Compound; Symmetry; Case; Theory; Remark; Result
ordered Hf0.5Ti0.5PtSe4; P2/m, No. 10; -; SCAN; -; electronic density of states near the Fermi level (within about 0.4 eV) 0.204 states/eV per atom
YAgZrS4; Imma, No. 74; point defect Cl(S) (next to 1 Ag, 2 Y and 1 Zr), 1 out of 16; HSE; -; calculated E_LUMO − E_HOMO 0.000 eV
PdTe; R3m, No. 160; (11-20) facet, 11.0 Å thick; r2SCAN+rVV10; doubtful: it includes the strain energy of another functional's geometry; surface formation energy 0.66 J m⁻²
TaVCo10Cu4; Cmmm; -; BEEF-vdW; doubtful; "electronic density of states near the Fermi level (within about 0.4 eV) 1.210 states/eV per atom; spin polarization near E_F -55.35 %; max. atomic spin moment m_s 1.323 μ_B"
ordered Ba0.25Ca0.75Al2; P3m1, No. 156; point defect Ca(Al) (q = 0) (site 2 of 4), vs. pure elements, 36 atoms/cell; r2SCAN+SOC; doubtful: it includes the strain energy of another functional's geometry; defect formation enthalpy ΔH_f 0.81 eV
Hf3Ti3Ge2Si; P-62m; -; r2SCAN+SOC; -; atomic volume 17.5 A^3/atom
fluorite-type PtSn2; -; -; OFR2; -; electronic density of states near the Fermi level (within about 0.4 eV) 0.358 states/eV per atom
CoPdNi5; R3m; -; PET-OMat-S (machine-learned potential); without LO-TO splitting; top zone-centre optical mode 285 1/cm
Ga7P3As4; Imm2, No. 44; point defect V(As) (q = 0) (site 4 of 4), simulation box of 28 atoms; HSE; -; "calculated largest energy gap near the Fermi level 0.511 eV; calculated E_LUMO − E_HOMO 0.000 eV"
Rb2SiH5F; I4mm, No. 107; point defect V(H) (q = 0) (site 1 of 2), simulation box of 36 atoms; DD-PBE0; doubtful; calculated largest energy gap near the Fermi level 3.203 eV
ordered InP0.6Sb0.4; C2, No. 5; (1 0 0) facet, 4.8 Å thick; HSE; -; work function 4.16 eV
Pd5AuAs; P4/mmm; -; r²SCAN; -; electronic density of states near the Fermi level (within about 0.4 eV) 0.491 states/eV per atom